reaction Rh(EtCp)(chd)* → Rh(chd)* + (EtCp)* on Rh(211) precovered with 11.2 H per nm², 1.78 nm² cell, chd: 1,3-cyclohexadiene by optB88-vdW//rev-vdW-DF2 (remark: the same calculation in rev-vdW-DF2 missed its lab check on clean surfaces' barriers; the saddle has no imaginary mode on a rigid slab; an earlier saddle may be higher) -> activation energy from the adsorbed reactant 0.15 eV, saddle-point energy with respect to the gaseous reactant -2.55 eV
reaction Ir(C2H4)2(acac)* → Ir(C2H4)(acac)* + C2H4* on Ir(211) precovered with 7.7 CO per nm², 1.82 nm² cell, acac: acetylacetonate by RPBE//rev-vdW-DF2 (remark: DFT didn't follow the whole path; the reactant is unbound in this method, so this means little) -> activation energy from the adsorbed reactant 1.64 eV
the reaction HCOOH* → HCOO* + H* on Ru(0001) precovered with 2.0 CH2CHCHCH2 per nm², 1.02 nm² cell by rev-vdW-DF2 (remark: this method missed its lab check on clean surfaces' barriers) -> activation energy from the adsorbed reactant 0.11 eV, reverse activation energy relative to the separately adsorbed products 1.11 eV, TS energy shift, covered minus clean surface, gas-referenced -0.20 eV